{"compound": "ZrS2", "system": "neutral S-on-Zr antisite in a sheet, under -0.75% of biaxial strain in its plane, 36-atom cell", "method": "PBEsol", "vertical height h between the lowest and highest atoms [Å]": 2.981, "mean radial displacement of the defect's first coordination shell (positive outward) [Å]": -0.088, "maximum atomic displacement in the host lattice [Å]": 0.190}
{"compound": "PdSe5Ta2", "system": "neutral Pd_Se (next to 3 Ta) in a sheet, 32-atom host supercell", "method": "PBEsol", "vertical height h between the lowest and highest atoms [Å]": 4.846, "mean radial displacement of the defect's first coordination shell (positive outward) [Å]": 0.019, "maximum atomic displacement in the host lattice [Å]": 0.170}
{"compound": "O2W", "system": "P_O in a sheet, 7.14% P substitution", "method": "r2SCAN", "vertical height h between the lowest and highest atoms [Å]": 2.996, "doped-site bond distance d_avg, averaged over the 3 nearest neighbours [Å]": 2.410, "relative variation of the area per atom [%]": 2.542}
{"compound": "HSi3", "system": "neutral V_Si (site 2 of 3) in a sheet, 32-atom host supercell", "method": "LDA", "vertical height h between the lowest and highest atoms [Å]": 9.993, "mean radial displacement of the defect's first coordination shell (positive outward) [Å]": -0.528, "maximum atomic displacement in the host lattice [Å]": 1.111}
{"compound": "Mo4SSeTe6", "system": "neutral V_Te (site 3 of 6) in a sheet, 24-atom host supercell", "method": "PBEsol", "vertical height h between the lowest and highest atoms [Å]": 10.71, "mean radial displacement of the defect's first coordination shell (positive outward) [Å]": -0.016, "maximum atomic displacement in the host lattice [Å]": 0.230}
{"compound": "HfZrTiSe6", "system": "neutral Zr vacancy in a sheet, 36-atom cell", "method": "PBE", "vertical height h between the lowest and highest atoms [Å]": 3.169, "mean radial displacement of the defect's first coordination shell (positive outward) [Å]": -0.061, "maximum atomic displacement in the host lattice [Å]": 0.123}
{"compound": "InSb3Te6", "system": "P_Te (site 5 of 6) in a sheet, 8.33% P substitution", "method": "PBEsol", "vertical height h between the lowest and highest atoms [Å]": 7.336, "doped-site bond distance d_avg, averaged over the 3 nearest neighbours [Å]": 2.627, "relative variation of the area per atom [%]": -2.142}
{"compound": "C", "system": "B substituting for C in a sheet, under +2% of biaxial strain in its plane, 3.12% B", "method": "PBEsol", "vertical height h between the lowest and highest atoms [Å]": 0.000, "doped-site bond distance d_avg, averaged over the 3 nearest neighbours [Å]": 1.515, "relative variation of the area per atom [%]": 0.000}
{"compound": "NbS2", "system": "neutral S vacancy in a sheet, 36-atom cell", "method": "PBEsol", "vertical height h between the lowest and highest atoms [Å]": 3.178, "mean radial displacement of the defect's first coordination shell (positive outward) [Å]": 0.232, "maximum atomic displacement in the host lattice [Å]": 0.540}
{"compound": "BN", "system": "Si_B in a sheet, 6.25% Si substitution", "method": "r2SCAN", "vertical height h between the lowest and highest atoms [Å]": 1.129, "doped-site bond distance d_avg, averaged over the 3 nearest neighbours [Å]": 1.702, "relative variation of the area per atom [%]": 0.942}
{"compound": "Sb2SeTe2", "system": "neutral V_Sb (next to 3 Se and 3 Te) in a sheet, 35-atom host supercell", "method": "PBEsol", "vertical height h between the lowest and highest atoms [Å]": 7.286, "mean radial displacement of the defect's first coordination shell (positive outward) [Å]": 0.104, "maximum atomic displacement in the host lattice [Å]": 0.272}
{"compound": "Bi2InS2SbTe4", "system": "neutral Bi_S (next to 3 Bi, 2 In and 1 Sb) in a sheet, 20-atom host supercell", "method": "r2SCAN", "vertical height h between the lowest and highest atoms [Å]": 7.290, "mean radial displacement of the defect's first coordination shell (positive outward) [Å]": 0.128, "maximum atomic displacement in the host lattice [Å]": 0.377}